DFT results

cubic CdAg3 (Pm-3m), cell parameters taken from Ag3In by hybrid DFT (HSE06) (remark: doubtful) -> mean Fermi speed 16.14 10⁵ m/s
Sr2CoGe (R3m), -1% uniaxial strain along [0001] by DFT (r2SCAN) (remark: doubtful) -> mean Fermi speed 2.931 10⁵ m/s
ZnIr2Ge (Fm-3m) by DFT (r2SCAN) (remark: doubtful) -> mean Fermi speed 3.669 10⁵ m/s
tetragonal Al2InZr (P4/mmm) by DFT (LDA) (remark: doubtful) -> mean Fermi speed 6.252 10⁵ m/s
trigonal IrRu (P-3m1), under biaxial strain of -3% in the (0001) plane, other dimensions fixed by rev-vdW-DF2 -> mean Fermi speed 5.483 10⁵ m/s
alpha-Ta2C by GW (G0W0@PBEsol) (remark: doubtful) -> mean Fermi speed 4.157 10⁵ m/s
cubic MoTi (Fd-3m) by PBEsol+SOC (remark: doubtful) -> mean Fermi speed 3.771 10⁵ m/s
L12 FeNi3, under biaxial strain of +4.5% in the (111) plane, other dimensions fixed by DFT (r2SCAN) (remark: doubtful) -> mean Fermi speed 3.546 10⁵ m/s